We ran r2SCAN+rVV10 on the etch step (*O)2SiF2 + HF(g) + H2O(g) → (*O)SiF3 + *OH + H2O(g) (HF breaking the Si-O back bond, with H2O as the proton's relay; once the site has reacted with 1 HF) on α-cristobalite SiO2(101) with a surface NH2 density of 4.9 nm⁻² (computational cell spanning 1.63 nm² in the surface plane) (remark: this method missed its lab check on barriers; the surface is metastable, as it has a lower form) and found that its activation barrier relative to the adsorbed reactants is 1.14 eV, its transition state energy E_TS referenced to the free reactants is -0.19 eV and its energy barrier for the back reaction from the adsorbed product complex is 0.81 eV.
We ran transition-state theory on rev-vdW-DF2//r2SCAN+rVV10 on the ligand transfer F* + Zn(C2H5)2 → C2H5* + ZnF(C2H5), which hands C2H5 to a top Al atom (originally bonded to 2 O and 2 F) on fluorinated α-Al2O3 (0001) surface with an F coverage of 10.2 nm⁻² (simulation cell with a 1.37 nm² cross-section parallel to the surface) (remark: r2SCAN+rVV10 missed its lab check on barriers; the products lie above the transition state; the starting site has a lower form) and found that its log10 of the rate per empty site in s⁻¹ for gas-phase reactant at 1 Torr crossing the barrier at 150 °C is 4.6, its log10 of the rate per empty site in s⁻¹ for gas-phase reactant at 1 Torr crossing the barrier at 250 °C is 3.7 and its log10 of the rate per empty site in s⁻¹ for gas-phase reactant at 1 Torr crossing the barrier at 350 °C is 3.2.
When Hf at the Si position paired with Al at the Si position in β-Si3N4 (charge 0, spin 1/2, about Cs symmetry, nucleus: Si with 4 N at 1.73 to 1.75 Å, 3.26 Å from the atom with the most spin, mean of 2 alike) is calculated with r2SCAN on HSE06 geometries (remark: the isotropic part lacks core polarization), the isotropic part of the ²⁹Si hyperfine tensor is 5.08 MHz and the axial component b of the ²⁹Si hyperfine tensor (A∥ = a + 2b) is -0.47 MHz.
We ran r2SCAN ΔSCF on a Zn atom (neighbours O at 1.95, 2.00, 2.05, 2.13 and 2.26 Å; nearest metal Zn at 2.95 Å) in amorphous Ga-Zn oxide (Ga:Zn = 1:2) (defect-free, quenched sample 4) (remark: not checked against measurements; a learned potential made the glass) and found that its Zn 2p XPS binding energy shift vs. the mean over Zn atoms in the defect-free film is -0.14 eV.
When an In atom (bonded to 6 O; to 5 O without the defect; 3.78 Å from the defect) at an O vacancy holding two H (charge +2; as one H on metal and a hydroxyl; the missing O was bonded to 3 In and 1 Ga; nearest metals Ga at 2.0 Å, In at 2.1 Å, In at 2.2 Å, In at 2.4 Å and In at 3.6 Å) in amorphous indium-gallium oxide (3:1 In:Ga) is calculated with r2SCAN (remark: such values missed their lab check, which had only other elements; a learned potential made the glass; the sign means little, as η is near 1), the C_Q (e²qQ/h) of ¹¹⁵In is -133 MHz and the electric-field-gradient (EFG) asymmetry η is 0.95.
When rock-salt MgO with 2 Zn for Mg in 16 formula units (one quasi-random cell, stress-free, space group Fmmm, pseudocubic axes a ≤ b ≤ c) is calculated with LDA (remark: the same calculation in r2SCAN+rVV10 missed its lab check), the frequency of the a-polarised soft phonon is 389 cm^-1, the soft phonon frequency for polarization along b is 401 cm^-1, the soft-mode frequency along the c axis is 401 cm^-1, the proportion of the ionic dielectric response along a arising from the soft phonon is 0.14, the proportion of the ionic dielectric response along b arising from the soft phonon is 0.39 and the relative contribution of the soft mode to the lattice dielectric constant along c is 0.39.
We ran r2SCAN+rVV10 on Y/Rh(111) (single adatom) (remark: this method missed its lab check on metal adatoms; the slab's magnetism may be an artefact) and found that its atomic adsorption energy with respect to the isolated atom (negative means binding) is -6.640 eV.
We ran r2SCAN on an In atom (neighbours O at 2.09, 2.10, 2.10, 2.20 and 2.24 Å; nearest metal In at 3.12 Å; 5.58 Å from the defect) at an O vacancy with one H 2.6 Å away (charge 0; as H on metal; the missing O was bonded to 1 Ga and 3 Zn; the metals nearest to the vacant site are Ga at 2.0 Å, Zn at 2.3 Å, Zn at 2.6 Å, Zn at 2.8 Å and Zn at 3.3 Å) in low-density a-InGaZnO4 (ρ = 5.53 g/cm³) (remark: not checked against measurements; a learned potential made the glass; the structure isn't a minimum in HSE06; it may ionize in a larger cell; this method's Ga and In couplings were 30 to 70% too small in two measured radicals; the isotropic part lacks core polarization; this form is never the stable one in HSE06) and found that its ¹¹⁵In hyperfine tensor average (A_xx + A_yy + A_zz)/3 is 106 MHz, its ¹¹⁵In HFCC (smallest-magnitude principal component) is 105 MHz, its principal value of A(¹¹⁵In) with the second-largest magnitude is 105 MHz and its strongest principal hyperfine coupling to the indium-115 nucleus is 107 MHz.
We ran optB88-vdW//rev-vdW-DF2 on cyclo[CCHCHCHCH]* → cyclo[CCCHCHCH]* + H* on the Al-terminated (10-11) surface of Ni2Al3 (remark: the same calculation in rev-vdW-DF2 missed its lab check; the barrier may be far too high, as the path may not begin at the reactant's lowest pose) and found that its activation energy from the adsorbed reactant is 1.38 eV.
When B at the Ge position in Ge4SeS3 (P-1, triclinic) (ordered alloy, 2i site coordinated by 2 S and 1 Se, mean distance 2.47 Å) is calculated with r2SCAN+rVV10 with HSE06 band edges (remark: a lower state may be missing; this method missed its lab check), the (1+/1-) transition level above the valence band is 1.06 eV and the (1+/1-) transition level below the conduction band is 0.56 eV.
We ran r2SCAN ΔSCF on r2SCAN+rVV10 geometries on an N atom (in C8H25N4Sn; bonded to 2 C and Sn, and to Hf of the surface) of reacted Sn(NMe2)4 (turned into C8H25N4Sn (with H from the slab, on Hf and N)) on amino-functionalized (001) facet of monoclinic-phase HfO2, carrying 3.8 NH2 bridges and 3.8 OH bridges per nm² (adsorbate coverage of 0.95 per nm²) (remark: not checked against measurements; the surface is metastable, as it has a lower form; other products may be lower) and found that its XPS chemical shift of N 1s relative to nitrogen bonded to 2 C and Sn in gaseous tetrakis(dimethylamino)tin is -0.98 eV, its initial-state N 1s binding-energy shift vs. N bound to 2 C and Sn in gas-phase TDMASn is 0.25 eV and its ΔE_FS, final-state part of the N 1s CLS referenced to N bound to 2 C and Sn in gaseous Sn(N(CH3)2)4 is -1.23 eV.
We ran PBE0-D3(BJ)//ωB97X-D3(BJ) on the gas-phase dissociative electron attachment e⁻ + SbMe2(NiPr2) → SbMe(NiPr2)⁻ + CH3 (remark: not checked against measurements) and found that its minimum energy thermochemically required for the reaction at 0 K is 1.47 eV.
When a surface O atom (bonded to H and 2 La; accepting an H bond from O; 0.2 Å above the adsorbate-free surface's top heavy atom) beside intact adsorbed HCOOH on (0001)-oriented hexagonal La2O3 with a hydroxylated surface carrying 10.0 OH sites per nm² (adsorbate coverage of 0.83 per nm²) is calculated with PBEsol ΔSCF on r2SCAN+rVV10 geometries (remark: its lab check passed, but had no case like this; one of several forms of this termination; the surface is metastable, as it has a lower form; the substrate's O line converged slowly; at best metastable, as a reacted form is lower; a bond of the surface opens; a little less sure, as it converged slowly), the O 1s chemical shift referenced to the substrate's own O 1s line is 2.29 eV.
When surface RhCl(CO)2 splitting into RhCl(CO) and CO, all adsorbed, on Al/Rh-terminated RhAl(110) precovered with 5.9 CH3 per nm² (1.01 nm² of surface per periodic cell) is calculated with r2SCAN+rVV10//rev-vdW-DF2 (remark: the same calculation in rev-vdW-DF2 missed its lab check on clean surfaces' barriers), the ΔΔE_TS (covered − clean, each vs. gas phase) is 0.81 eV.
We ran PBE0-D3(BJ)//ωB97X-D3(BJ) on the vapor-phase conversion of ReF6 to Re(CH3N(CH3)NH)F5 by protonolysis with (CH3)2NNH2 (byproduct HF) (remark: the same calculation in ωB97M-V missed its lab check on transition metals' reaction enthalpies; strong spin-orbit coupling is left out) and found that its ΔH_r(T = 298 K) is -99.8 kJ mol⁻¹.
When one Cl atom captured by the N monovacancy in NbN (P-6m2, hexagonal) (6 Nb and 8 N around the Cl atom, energy to form the vacancy counted, Cl2 gas as the Cl source, removed N placed in a pure N reservoir) is calculated with r2SCAN (remark: not checked against measurements), the solution energy E_sol excluding zero-point energy is 4.40 eV and the solution energy E_sol including zero-point energy is 4.46 eV.
We ran HSE06 (partly with r2SCAN force constants) + T-matrix and Boltzmann transport on Fe at the Si position in 3C-SiC (F-43m, cubic) (q = +2, S = 2/2, without phonon–carrier scattering, n_def = 1×10²⁰ cm⁻³) (remark: the same calculation in r2SCAN missed its lab check on dopants that give free carriers; leaves out scattering by the defect's spin or reorientation; from a small supercell, whose images affect the defect strongly) and found that its average mass-only phonon-defect scattering rate at 2 THz is 0.070 ns⁻¹, its average mass-only phonon-defect scattering rate at 3 THz is 0.42 ns⁻¹, its average mass-only phonon-defect scattering rate at 4 THz is 1.7 ns⁻¹, its average mass-only phonon-defect scattering rate at 6 THz is 21 ns⁻¹, its average mass-only phonon-defect scattering rate at 8 THz is 96 ns⁻¹ and its average mass-only phonon-defect scattering rate at 12 THz is 41 ns⁻¹.
We ran r2SCAN+rVV10 on the reaction HI(g) → I(surface) + 1/2 H2(g) on iridium (100) surface, bare before adsorption, with 10.2 × 10¹⁴ I atoms/cm² adsorbed (simulation cell with a 1.18 nm² cross-section parallel to the surface) (remark: this method missed its lab check; a rebuilt layer, which a real surface needn't reach) and found that its cumulative average reaction energy up to this coverage, starting from zero is -1.49 eV.
We ran DD-PBE0 on HSE06 geometries on Ag on Sn's site in rutile SnO2 (P42/mnm) (charge 0, spin 1/2, about C2h symmetry, nucleus: Sn with 6 O at 2.05 to 2.09 Å, 3.71 Å from the atom with the most spin, mean of 2 alike) (remark: the isotropic part lacks core polarization) and found that its isotropic component of the tin-119 hyperfine tensor is 14.1 MHz and its A_dip(¹¹⁹Sn) (A∥ = A_iso + 2A_dip) is -1.08 MHz.
When the reaction Al(N(CH3)2)3* → Al(N(CH3)2)2* + N(CH3)2* on Al-terminated θ-CuAl2(001) precovered with 21.9 Cu per nm² (1.83 nm² cell) is calculated with harmonic transition-state theory on RPBE//rev-vdW-DF2 (remark: the surface itself rearranges; the layer has a lower arrangement that the search missed; the layer rearranges into a lower form than its reference; the layer is metastable; may be too fast, as any rise to the separated fragments isn't counted), the log10 of the forward rate constant in s⁻¹ at 200 °C is 5.1, the log10 of the forward rate constant in s⁻¹ at 300 °C is 6.5 and the log10 of the forward rate constant in s⁻¹ at 400 °C is 7.5.
When Fe at the Ga position paired with F at the N position in GaN (charge +2, spin 5/2, about Cs symmetry, nucleus: Fe with 3 N at 1.91 to 1.92 Å and 1 F at 2.10 Å, part of the defect and with the most spin) is calculated with r2SCAN on HSE06 geometries (remark: transition-metal guests' couplings missed their lab check; the orbital term is left out, and may be large), the isotropic hyperfine constant a of iron-57 is -2.78 MHz and the ⁵⁷Fe dipolar hyperfine parameter A_dip (A∥ = A_iso + 2A_dip) is -0.27 MHz.
We ran r2SCAN on an O atom (bonded to 4 In; 3.15 Å from the defect) at interstitial H (charge -1; as a hydroxyl; nearest metals Ga at 2.3 Å, In at 2.4 Å, In at 2.5 Å, In at 2.7 Å and In at 2.8 Å) in amorphous In-Ga oxide (In:Ga = 2:1) (remark: not checked against measurements; a learned potential made the glass; it may ionize in a larger cell; metals trap two of the electrons, and in HSE06 such forms are almost never as stable as charge +1; without the cell's charged background, about 0.2 eV higher per unit of positive charge; with the core hole its sign may differ) and found that its initial-state O 1s core-level shift (CLS) from the mean O binding energy in the defect-free film is -0.22 eV and its initial-state oxygen 1s core-electron binding energy minus that of the same atom without the defect is -0.12 eV.
We ran HSE06 ΔSCF on r2SCAN geometries on an O atom (of a hydroxyl; neighbours Zn at 2.00 Å (which has 5 O), In at 2.26 Å (4 O); H at 0.965 Å; 0.97 Å from the defect) at interstitial H (charge -1; as a hydroxyl; nearest metals Ga at 2.4 Å, Zn at 2.4 Å, In at 2.7 Å, Ga at 3.0 Å and Ga at 3.0 Å) in amorphous In-Ga-Zn oxide (In:Ga:Zn = 1:3:2) (remark: a learned potential made the glass; metals trap two of the electrons, and in HSE06 such forms are almost never as stable as charge +1; without the cell's charged background, about 0.2 eV higher per unit of positive charge) and found that its O 1s XPS binding energy shift vs. the mean over O atoms in the defect-free film is 0.58 eV.
When Zr at the In position paired with Mg at the In position in bixbyite In2O3 (charge +1, spin 1/2, on the In site with 6 O at a mean 2.18 Å and the In site with 6 O at a mean 2.19 Å, about C1 symmetry, nucleus: In with 6 O at 2.13 to 2.19 Å, 2.19 Å from the atom with the most spin) is calculated with DD-PBE0 on HSE06 geometries (remark: the isotropic part lacks core polarization), the indium-115 isotropic HFC constant is -158 MHz and the ¹¹⁵In anisotropic HF coupling A_aniso (A∥ = A_iso + 2A_aniso) is -4.01 MHz.